crystal	space group	case	expt.	functional	remark	result
Cr3SnC6SbTe2	P2_1/m, No. 11	-	-	r²SCAN	-	formation enthalpy -0.08 eV per atom
promethium mononitride	Fm-3m, No. 225	start: HSE06	-	GW (G₀W₀@HSE06)	4f levels left out	calculated Eg 0.89 eV
La3HfN4	R-3m, No. 166	-	-	r²SCAN	-	atomic volume 16.4 Å³ per atom
YZr2O5Cl	P-3m1, No. 164	-	-	r²SCAN+rVV10	-	formation enthalpy -3.65 eV per atom
CsNaSe2	P6_3/mmc, No. 194	-	-	G₀W₀@r²SCAN	-	one-shot GW band gap 2.66 eV
Mn3Ni9Cd8In	Pm, No. 6	compare: mixture	-	BEEF-vdW against the same mixture relaxed again	-	E(compound) − E(competing-phase mixture) in BEEF-vdW 128 meV atom⁻¹
Hg8P2Se7	P222_1, No. 17	-	-	r²SCAN	-	atomic volume 28.2 Å³ per atom
GaCrSe3	R3m, No. 160	-	-	r²SCAN+rVV10	the magnetic order is undecided	net magnetization 0.60 μB/atom
AgInGa4Se8	P1, No. 1	-	-	r²SCAN+rVV10	-	calculated Eg 1.34 eV
BiTa6O10(AsO4)5	P2, No. 3	-	-	HSE06	-	calculated Eg 3.52 eV
PtGa	P63/mmc	(20-21) surface	-	r²SCAN	-	surface energy γ 1.27 J m-2
Rb3HTe	Pm-3m	(110) surface, atoms: as cut	-	r²SCAN+rVV10	-	semilocal IP 2.13 eV; CBM depth below vacuum (semi-local functional) -1.07 eV
CaTiN2	Pmmn, No. 59	(001) facet	-	RPBE	-	DFT (RPBE) adsorption energy for H* 0.39 eV
SrNi4B	P6/mmm, No. 191	(11-22) facet, ISPIN = 1	-	r²SCAN	-	electron work function 3.17 eV
Ni6GeB2	Immm, No. 71	-	-	r²SCAN	-	K0 227 GPa
Nb14BeAl6C7	P6_3/m, No. 176	-	-	PBEsol	-	K0 183 GPa
PbAl2O4	P1	-	-	r²SCAN	-	shear modulus μ 36 GPa; Young's modulus of elasticity 90 GPa
CdBe3Se4	Pmn21	-	-	r²SCAN+rVV10	-	shear modulus μ 39 GPa; Young's modulus of elasticity 99 GPa
Dy3Ni7B2	P6_3/mmc, No. 194	-	saturation moment per atom 2.12 μB (4.2 K, at 7 T)	r²SCAN	4f moments left out	net magnetization 0.00 μB/atom
Mn6Ni5CuAl4	R3m, No. 160	-	-	r²SCAN	-	formation enthalpy -0.37 eV per atom
Cu8Si	I4/mmm, No. 139	-	-	r²SCAN	-	K0 166 GPa
CaTi3VSiN3	Cmcm	-	-	r²SCAN	-	crystal density 4.22 g/cm3; formation energy with respect to competing phases 82 meV atom⁻¹; cohesive energy 5.83 eV per atom; total density of states (TDOS) at EF 0.35 per eV per atom
CoIr14Ga15Al	R3m, No. 160	-	-	r²SCAN	-	K0 228 GPa
LiAc2AgO4	P2_1, No. 4	-	-	HSE06	-	calculated minimum direct energy gap 3.33 eV; calculated fundamental gap including spin–orbit effects 3.06 eV